Simulation summary

Cu2SiP2 (I-42d), (110) surface by r2SCAN -> surface energy 0.73 J/m2
CdAs2 (cadmium diarsenide) (I4_122), (411) slab by r²SCAN+rVV10 -> surface energy 0.70 J/m2
WO3 (tungsten trioxide) (I4_1md), (110) slab by r²SCAN+U -> surface energy 1.09 J/m2
cubic Laves phase LuCo2 (Fd-3m), (211) surface by r2SCAN -> surface energy 1.90 J/m2
half-Heusler MgLiSb, (110) slab by r²SCAN+rVV10 -> surface energy 0.66 J/m2
SiP (silicon phosphide) (R3m), (0001) slab by r²SCAN+rVV10 -> surface energy 0.14 J/m2
GaAuMg (P-62m), (11-21) slab by r²SCAN+rVV10 -> surface energy 1.05 J/m2
BeSiN2 (beryllium silicon nitride) (Pca2_1), (010) slab by r²SCAN+rVV10 -> surface energy 2.82 J/m2